First-principles data

crystal & symmetry & system & method & remark & result \\
\hline
Ru₂Co₃Cu₅ & No. 187 & - & GGA-PBE & - & net magnetic moment μ 0.38 μB per atom \\
ordered Si₀.₅Sn₀.₅ & No. 156 & - & GGA-PBEsol & - & formation energy per atom 0.17 eV atom⁻¹ \\
Ir₃Pt & No. 65 & - & GGA-PBE & - & lattice parameter a 5.497 Å; unit-cell edge length b 7.782 Å; c-axis length 2.764 Å; mass density 21.68 g cm⁻³; avg. NN distance rNN 2.749 Å; minimum distance from Ir to its nearest neighbors 2.749 Å \\
Al₂NP & No. 156 & - & r²SCAN & doubtful & elastic stiffness c44 59.03 GPa; Poisson's ratio (Hill) 0.276; estimated Vickers hardness (empirical correlation) 9.808 GPa; polycrystalline longitudinal sound velocity 8.736 km s⁻¹; transverse acoustic velocity vT in polycrystalline form 4.860 km s⁻¹; elastic Debye temperature θD 654.3 K \\
Ru₂PdNiSi₄ & No. 6 & - & SevenNet-0 (machine-learned potential) & - & formation energy per atom -0.60 eV atom⁻¹ \\
MoCoAl₁₀ & No. 148 & [11̄00] axis strained uniaxially by -1% & MACE-MPA-0 (machine-learned potential) & - & V/N 14.7 Å³/atom \\
BiSbTe₃ & No. 26 & +0.8% equibiaxial strain in (001) & PET-OMAD-S+D3(BJ) (machine-learned potential) & - & strain-induced change in total energy 0.780 meV per atom; mean biaxial stress (tension positive) 0.514 GPa \\
beta-LiGaO₂ & - & - & GGA-PBEsol & - & elastic Debye temperature θD 501.4 K \\
ordered Ba₀.₅Sr₀.₅Hf₀.₅Ti₀.₅O₃ & No. 47 & +1% equibiaxial strain in (100) & r²SCAN & - & strain-induced change in total energy 3.112 meV per atom; mean biaxial stress (tension positive) 3.671 GPa \\
rhombohedral double perovskite Ba₂BiTaO₆ & - & +1% equibiaxial strain in (0001) & PET-MAD-S 1.6 (machine-learned potential) & - & strain-induced change in total energy 2.191 meV per atom; mean biaxial stress (tension positive) 2.251 GPa \\
WMoS2Se2 & P-6m2 & +0.5% biaxial strain in the (0001) plane & PBEsol+D3(BJ)-ATM & - & V/N 17.8 Å³/atom \\
NaLiBr2 & P4/mmm & - & DFT-LDA & - & V/N 21.9 Å³/atom \\